## Ni6SbTe2 (I4mm)
r2SCAN+rVV10 results
degree of current spin polarization (negative when minority-spin dominated): 0.00 %
v_F (rms): 3.58 10⁵ m/s
minimum plasma frequency over all directions: 1.75 eV
ρ × λ: 13.3 10⁻¹⁶ Ω m²
ρλ along the best axis: 9.7 10⁻¹⁶ Ω m²
worst-axis ρλ product: 53.1 10⁻¹⁶ Ω m²

## scandium indium telluride (Sc2InTe) (R-3m)
r²SCAN results
degree of current spin polarization (negative when minority-spin dominated): 0.00 %
minimum plasma frequency over all directions: 2.58 eV
highest Drude plasma frequency along any direction: 3.45 eV
ρ × λ: 22.8 10⁻¹⁶ Ω m²
ρλ along the best axis: 19.3 10⁻¹⁶ Ω m²
worst-axis ρλ product: 35.5 10⁻¹⁶ Ω m²

## YSiB (P-6m2)
r²SCAN results
degree of current spin polarization (negative when minority-spin dominated): 0.00 %
minimum plasma frequency over all directions: 3.59 eV
highest Drude plasma frequency along any direction: 3.70 eV
ρ × λ: 27.7 10⁻¹⁶ Ω m²
ρλ along the best axis: 26.8 10⁻¹⁶ Ω m²
worst-axis ρλ product: 28.2 10⁻¹⁶ Ω m²

## PdPt4Sb2 (P4/mmm)
r2SCAN+rVV10 results
degree of current spin polarization (negative when minority-spin dominated): 0.00 %
v_F (rms): 6.31 10⁵ m/s
minimum plasma frequency over all directions: 4.68 eV
ρ × λ: 12.8 10⁻¹⁶ Ω m²
ρλ along the best axis: 10.4 10⁻¹⁶ Ω m²
worst-axis ρλ product: 14.5 10⁻¹⁶ Ω m²

## V4AlSn (Cmmm)
r²SCAN results
degree of current spin polarization (negative when minority-spin dominated): 0.00 %
minimum plasma frequency over all directions: 0.69 eV
highest Drude plasma frequency along any direction: 2.60 eV
ρ × λ: 20.8 10⁻¹⁶ Ω m²
ρλ along the best axis: 14.1 10⁻¹⁶ Ω m²
worst-axis ρλ product: 142.7 10⁻¹⁶ Ω m²

## D03 TaW3
r²SCAN results
degree of current spin polarization (negative when minority-spin dominated): 0.00 %
minimum plasma frequency over all directions: 6.94 eV
highest Drude plasma frequency along any direction: 6.94 eV
ρ × λ: 9.8 10⁻¹⁶ Ω m²
ρλ along the best axis: 9.8 10⁻¹⁶ Ω m²
worst-axis ρλ product: 9.8 10⁻¹⁶ Ω m²

## intermetallic Ta2Co (I4/mcm)
r²SCAN results
degree of current spin polarization (negative when minority-spin dominated): 0.00 %
minimum plasma frequency over all directions: 3.54 eV
highest Drude plasma frequency along any direction: 3.63 eV
ρ × λ: 12.6 10⁻¹⁶ Ω m²
ρλ along the best axis: 12.5 10⁻¹⁶ Ω m²
worst-axis ρλ product: 12.7 10⁻¹⁶ Ω m²

## Zr2PTe2 (R-3m)
r²SCAN results
degree of current spin polarization (negative when minority-spin dominated): 0.00 %
minimum plasma frequency over all directions: 2.14 eV
highest Drude plasma frequency along any direction: 4.26 eV
ρ × λ: 22.6 10⁻¹⁶ Ω m²
ρλ along the best axis: 16.9 10⁻¹⁶ Ω m²
worst-axis ρλ product: 68.6 10⁻¹⁶ Ω m²